DFT results

gaseous IrCl(PF3), name: chloro(trifluorophosphine)iridium
functional: CCSD(T)//ωB97X-D3(BJ)
remark: not checked against measurements
adiabatic IP: 8.77 eV
electron affinity (vertical): 3.24 eV
EA_ad: 3.51 eV
first VDE of the corresponding monoanion: 3.79 eV

gaseous BMe(NMe2)2, name: bis(dimethylamino)(methyl)borane
functional: ωB97M-V//ωB97X-D3(BJ)
remark: not checked against measurements
adiabatic IP: 7.53 eV

gaseous ScF, name: scandium monofluoride
functional: B2GP-PLYP-D3(BJ)//ωB97X-D3(BJ)
remark: this method's mean absolute error is over its lab check's limit
adiabatic IP: 6.56 eV

gaseous PFBr2, name: dibromofluorophosphine
functional: CCSD(T)//ωB97X-D3(BJ)
remark: not checked against measurements
adiabatic IP: 9.79 eV
EA_ad: 1.46 eV
first VDE of the corresponding monoanion: 3.72 eV

gaseous Rh(SiH3), name: (silyl)rhodium
functional: CCSD(T)//ωB97X-D3(BJ)
remark: not checked against measurements
adiabatic ionisation energy to the rearranged cation: 7.24 eV
electron affinity (vertical): 1.45 eV
EA_ad: 1.58 eV
first VDE of the corresponding monoanion: 1.68 eV

gaseous TaCl4(NHtBu), name: (tert-butylamido)tetrachlorotantalum
functional: ωB97M-V//ωB97X-D3(BJ)
remark: not checked against measurements; the ion is at best metastable
adiabatic IP: 8.68 eV

gaseous NCC
functional: ωB97M-V//ωB97X-D3(BJ)
remark: not checked against measurements
adiabatic IP: 10.88 eV

gaseous Zr(iPr)Cl2, name: dichloro(isopropyl)zirconium
functional: ωB97M-V//ωB97X-D3(BJ)
remark: not checked against measurements
adiabatic IP: 6.57 eV